[PBEsol ΔSCF on r2SCAN+rVV10 geometries] bare Si(100) p(2×2) surface with tilted dimers, surface Si atom (bonded to H and 3 Si; 0.3 Å below the adsorbate-free surface's top heavy atom) beside reacted HF (split into F (on Si) and H (on Si)), adsorbed at a surface density of 0.85 × 10¹⁴ per cm² (remark: other products may be lower): Si 2p3/2 BE (vs. E_vac of the adsorbate-free surface, one-point calibration to experiment) = 104.38 eV, Si 2p3/2 chemical shift referenced to the substrate's own Si 2p3/2 line = 0.04 eV
[r2SCAN ΔSCF on r2SCAN+rVV10 geometries] α-cristobalite SiO2(101) slab with single (Q3) silanols at a coverage of 4.9 nm⁻², surface Si atom (bonded to 3 O, and to O of the adsorbate; 1.4 Å below the adsorbate-free surface's top heavy atom) beside adsorbed atomic O, adsorbed at a surface density of 0.61 × 10¹⁴ per cm² (remark: its lab check passed, but had no case like this; at best metastable, as a reacted form is lower; a bond of the surface opens): Si 2p3/2 BE (vs. E_vac of the adsorbate-free surface, one-point calibration to experiment) = 108.39 eV, Si 2p3/2 chemical shift referenced to the substrate's own Si 2p3/2 line = -0.25 eV, Si 2p3/2 BE shift from the substrate line (initial-state part only) = -0.31 eV, final-state (screening) contribution to the Si 2p3/2 binding energy shift from the substrate line = 0.06 eV
[r2SCAN ΔSCF on r2SCAN+rVV10 geometries] pristine NiSi(010) in the Pnma setting with b as the smallest lattice parameter, surface Si atom (bonded to 4 Ni and Si, and to Cl of the adsorbate; level with the adsorbate-free surface's top heavy atom; one of 2 alike) beside intact adsorbed TiCl4, adsorbed at a surface density of 0.89 × 10¹⁴ per cm² (remark: its lab check passed, but had no case like this; the thin slab distorts; the surface is metastable, as it has a lower form; may be in another magnetic state; at best metastable, as a reacted form is lower): Fermi-referenced Si 2p3/2 XPS binding energy calibrated to a single measured peak = 99.87 eV, Si 2p3/2 chemical shift referenced to the substrate's own Si 2p3/2 line = 0.30 eV, Si 2p3/2 BE shift from the substrate line (initial-state part only) = 0.28 eV, final-state (screening) contribution to the Si 2p3/2 binding energy shift from the substrate line = 0.02 eV